Computed values

- YbS2 in #2: hybrid DFT (HSE06) calculated band gap 0.00 eV